amorphous SiO2 with 4.1 OH per nm², reaction O-[C3H9Si]* + NiCp2 → O-Ni(C5H5)* + [C3H9Si]C5H5 (NiCp2 = bis(cyclopentadienyl)nickel) at a full inhibitor layer of (dimethylamino)trimethylsilane (bound by SiMe3(NMe2) + H* → SiC3H9* + C2H7N; 2.8 per nm²), 1.45 nm² cell, gas at 10 Pa; transition-state theory on rev-vdW-DF2//r2SCAN+rVV10 (remark: not checked against measurements; one patch of a glass that a learned potential made; the slab has a lower form; with estimated vibrations); log10 of the first-order rate constant for reaction of the adsorbed species, in s⁻¹, at 250 °C -19.4
clean W(110), reaction [C8H17S]* + HfCl4 → Cl* + [C8H17S]HfCl3* at a full inhibitor layer of 1-octanethiol (bound by OctSH → C8H17S* + ½ H2; 6.1 per nm²), less one molecule per cell,, 1.48 nm² slab cell, gas phase at 10 Pa; transition-state theory on optB88-vdW//r2SCAN+rVV10 (remark: not checked against measurements; from a constrained structure, not a true saddle; the top may be a constrained point on the way into the layer; with estimated vibrations); log10 of the first-order rate constant for reaction of the adsorbed species, in s⁻¹, at 250 °C -1.0
clean Cu(111), reaction Ru(EtCp)2 → Ru(EtCp)* + EtCp* (Ru(EtCp)2 = bis(ethylcyclopentadienyl)ruthenium) at a full inhibitor layer of butylsilane (bound by SiH3(nBu) → SiC4H11* + ½ H2; 6.1 per nm²), less one molecule per cell,, 1.48 nm² slab cell, gas phase at 10 Pa; transition-state theory on optB88-vdW//r2SCAN+rVV10 (remark: not checked against measurements; a surface atom is drawn up, over an unknown barrier; from a constrained structure, not a true saddle; its electronic state is in doubt; with estimated vibrations); log10 of the first-order rate constant for reaction of the adsorbed species, in s⁻¹, at 250 °C -33.8
a-HfO2 with an OH site density of 6.7 sites/nm², reaction O-H* + Hf(NMe2)4 → O-Hf(NMe2)3* + HNMe2 (Hf(NMe2)4 = tetrakis(dimethylamido)hafnium) at a full inhibitor layer of p-toluidine (bound by toluidine + OH* → C7H8N* + H2O; 4.2 per nm²), 1.19 nm² slab cell, gas phase at 10 Pa; transition-state theory on optB88-vdW//r2SCAN+rVV10 (remark: not checked against measurements; from a constrained structure, not a true saddle; one patch of a glass that a learned potential made; with estimated vibrations); log10 of the first-order rate constant for reaction of the adsorbed species, in s⁻¹, at 250 °C -47.9
bare Ru(0001), reaction CoCp(CO)2 → C7H4CoO2* + H* (by C-H scission; CoCp(CO)2 = dicarbonyl(cyclopentadienyl)cobalt) at a full inhibitor layer of acetic acid (bound by AcOH → C2H3O2* + ½ H2; 7.6 per nm²), 1.57 nm² cell, gas at 10 Pa; transition-state theory on optB88-vdW//r2SCAN+rVV10 (remark: not checked against measurements; a structure isn't fully relaxed; a surface atom is drawn up, over an unknown barrier; from a constrained structure, not a true saddle; the inhibitors move aside, over an unknown barrier; with estimated vibrations); log10 of the first-order rate constant for reaction of the adsorbed species, in s⁻¹, at 250 °C -46.1
bare TiN(100) slab, reaction Ru(EtCp)(NC4H4) → Ru(EtCp)* + NC4H4* (Ru(EtCp)(NC4H4) = (ethylcyclopentadienyl)(pyrrolyl)ruthenium) at a full inhibitor layer of acetic acid (bound by AcOH → C2H3O2* + ½ H2; 5.6 per nm²), 1.78 nm² slab cell, gas phase at 10 Pa; transition-state theory on rev-vdW-DF2//r2SCAN+rVV10 (remark: not checked against measurements; a surface atom is drawn up, over an unknown barrier; from a constrained structure, not a true saddle; its electronic state is in doubt; the inhibitors move aside, over an unknown barrier; with estimated vibrations); log10 of the first-order rate constant for reaction of the adsorbed species, in s⁻¹, at 250 °C -45.7